DFT results

As4CrCs6 (P63mc, No. 186); r2SCAN+rVV10; field gradient Vzz (Cr) 0.57 ×10²¹ V/m²; field gradient's asymmetry (Cr) 0.00; quadrupole coupling size (Cr) 2.07 MHz; highest NQR line (Cr) 1.03 MHz
Ge2PbSr2 (Cmmm, No. 65); r2SCAN; nearest neighbours (Ge–Ge) 2.50 Å; nearest neighbours (Pb–Ge) 3.10 Å; nearest neighbours (Sr–Ge) 3.27 Å
MnRh2Ti (Fm-3m, No. 225); r2SCAN; unscreened plasma energy of free electrons 3.19 eV; lowest plasmon 9.77 eV; sunlight absorbed by an opaque piece 42 %; daylight through a 10 nm film 15 %; mean interband ε2 from 800 to 2500 nm 39
Ta2MoTe6 (Cm); r2SCAN+rVV10; resistivity times mean free path along worst axis 237 ×10⁻¹⁶ Ω m²